DFT results

| compound | case | functional | remark | Ir 4f7/2 XPS peak position on a Fermi-referenced binding-energy scale calibrated with one measured line [eV] | ΔEB(Ir 4f7/2) relative to the substrate line [eV] |
|---|---|---|---|---|---|
| clean Ir(111) | surface Ir atom (bonded to 9 Ir, and to 2 C of the adsorbate; level with the adsorbate-free surface's top heavy atom; one of 2 alike) beside intact adsorbed benzotriazole, coverage 0.98 × 10¹⁴ cm⁻² | RPBE ΔSCF on r²SCAN+rVV10 geometries | its lab check passed, but had no case like this | 60.51 | -0.30 |